Computed values

H-occupied O vacancy in amorphous In-Sb oxide with In:Sb = 5:1, site-averaged value; HSE06 (relaxed in HSE06) (remark: a learned potential made the glass; not checked against measurements; in r2SCAN it would probably ionise first at some sites); lowest single-hop barrier (charge +1, from H on metal to a hydroxyl): 0.90 eV; lowest single-hop barrier (charge +1, H moves among the metals): 1.71 eV
clean (101̄0)-oriented AlN surface, F atom (bonded to Al of the surface) of reacted F2 (split into 2 × F (on Al)), areal coverage of 1.08 per square nanometer; HSE06 ΔSCF on r2SCAN+rVV10 geometries (remark: not checked against measurements; other products may be lower); core-level F 1s binding-energy shift (relative to F bonded to F in gaseous F2): -7.63 eV